First-principles data

We ran B3LYP-D4/C-PCM with 12 explicit outer waters on aqueous [Ga(C3H10N2)(H2O)4]³⁺ (octahedral, singlet, ligand bound by 2 amine N; ligand, in any protonation state: 1,3-diaminopropane) and found that its average Ga–N(amine) bond length is 2.056 angstrom, its mean Ga–O(H2O) bond length is 2.031 angstrom, its no. of H-bonds donated to outer H₂O is 10 and its number of hydrogen bonds accepted from outer-sphere water molecules is 3.